Crystal  System  Functional  Remark  Nuclear quadrupole coupling constant C_Q of ¹⁷O [MHz]
InGaZnO4 (amorphous, low density, 5.53 g/cm³)  O atom (bonded to 3 In and 1 Zn at 2.03 to 2.21 Å), quenched, defect-free, sample ID 2  HSE06 on r2SCAN geometries  such values missed their lab check; a learned potential made the glass  2.75